Calculations on Cu2SiSe3 in Cc (+3% biaxial strain parallel to (100)) with DFT (PBEsol) yield a theoretical energy gap of 0.15 eV.
Calculations on CBr3F3Si in C2/m (on the lattice of CCl3F3Si) with rVV10 yield a hole effective mass m_h* harmonically averaged over directions of 1.470 m_e.
Calculations on SnSb2Te4 in R-3m with evGW0@r²SCAN yield a theoretical lowest direct band-gap energy E_dir of 0.400 eV.
Calculations on Ga2ZnAu in Cmcm with HISS yield a V/N of 17.4 Å^3/atom.